First-principles data

tetragonal GeS4Y5 (space group I4/m) by DFT (PBEsol) => enthalpy of formation -1.95 eV per atom
LaAu2Si2 (space group I4/mmm) by r2SCAN meta-GGA => enthalpy of formation -0.69 eV per atom